Computed values

We ran r2SCAN meta-GGA on Li2SrPaF8 (I-4) and found that its on-site magnetic moment m_Pa is 0.82 μ_B.
When BiNiO4 (bismuth nickel oxide) (I4_1md, No. 109) is calculated with r2SCAN+U, the on-site magnetic moment m_Ni is 1.17 μ_B.
We ran r2SCAN meta-GGA on antiperovskite Ce3AlN (Pm-3m, No. 221) and found that its on-site magnetic moment m_Ce is 0.77 μ_B, its on-site magnetic moment m_Al is -0.11 μ_B and its on-site magnetic moment m_N is -0.08 μ_B.
When Cs3Ag2ScF9 (P-3m1) is calculated with r2SCAN meta-GGA, the on-site magnetic moment m_Ag is 0.30 μ_B.
We ran r2SCAN meta-GGA on Sc6C2O (Pnnm) and found that its on-site magnetic moment m_C is -0.08 μ_B.
We ran r2SCAN meta-GGA on Fe3GaAs (P-6m2) and found that its on-site magnetic moment m_Ga is -0.09 μ_B and its on-site magnetic moment m_As is -0.06 μ_B.
We ran r2SCAN+rVV10 on Rb3Ce2ZrS6 (rubidium cerium zirconium sulfide) (C2/m, No. 12) and found that its on-site magnetic moment m_Ce is 1.05 μ_B and its on-site magnetic moment m_Zr is 0.34 μ_B.
We ran r2SCAN meta-GGA on Ti3CoAl3Ge2 (titanium cobalt aluminum germanide) (P-62m, No. 189) and found that its on-site magnetic moment m_Ti is 0.34 μ_B and its on-site magnetic moment m_Co is 0.73 μ_B.